First-principles data

| Formula | System | Theory | Remark | Result |
|---|---|---|---|---|
| reaction Pt(CH3)2(CO)2* + O* → Pt(CH2)(CH3)(CO)2* + OH* on the Pt(111) surface | - | rev-vdW-DF2 | - | C–H distance in the transition state, breaking bond 1.34 Å; H-O bond length in the transition state (forming bond) 1.28 Å; imaginary frequency of the transition state (magnitude, rigid slab) 1441 1/cm; net Bader charge of the adsorbate at the transition state -0.61 e; change in forward activation energy on including zero-point energy -0.20 eV |
| amorphous InGaZnO_x (In/Ga/Zn molar ratio 2/3/1) | O atom (neighbours Zn at 1.96 Å (which has 4 O), Ga at 2.03 Å (5 O), In at 2.11 Å (6 O), In at 2.33 Å (6 O)), pristine, quenched model 6 | HSE06 ΔSCF on r2SCAN geometries | not checked against measurements; a learned potential made the glass | O 1s chemical shift in binding energy, referenced to the average of all O sites in the defect-free film 0.10 eV |
| vacancy on the Si sublattice near the nitrided SiO2/4H-SiC interface on the polar faces | 0.6 Å into the 4H-SiC from interface 1, the Si face, (0001), of 4H-SiC against nitrided SiO2, at a site bonded to 3 C + 1 N | HSE | one site in one model; a broken-symmetry spin state | total spin magnetisation in charge state -1 1 μB; shortest N-C distance across the vacancy in charge state -1 3.35 Å; maximum on-site spin moment from Hirshfeld partitioning, on C, charge state -1 0.58 μB |
| O loss from WOCl4* to form WCl4* and O* on the Si-terminated (112) facet of tetragonal-phase WSi2 already carrying 14.5 Si adatoms per nm² | simulation cell of 1.24 nm² in the surface plane | r2SCAN+rVV10//rev-vdW-DF2 | the same calculation in rev-vdW-DF2 missed its lab check on clean surfaces' barriers; the barrier may be too high, as the path starts above the reactants' lowest state; the saddle has no imaginary mode on a rigid slab; the search may have missed a lower arrangement of the layer; further bonds break past the saddle | apparent activation barrier, referenced to the gas-phase reactant -1.65 eV |